Mn at the Σ13 (431)[-111] symmetric tilt grain boundary in fcc Cu (1.02 solute atoms per nm²) was studied in r²SCAN (remark: this method missed its lab check), where its segregation energy from its most stable site in bulk Cu (negative if bound) (most stable site) equals -0.43 eV.